Calculated properties

Q: What does vdW-DF2 give for Pd3PtNi4Sn8 [I4mm]?
A: The formation energy is -0.09 eV/atom.

Q: What does GGA-PBEsol give for Pt substituting for Au in B11 TiAu [P4/nmm] (1 in 16)?
A: The density of states N(E) averaged over approximately EF ± 0.4 eV is 0.612 states/eV per atom.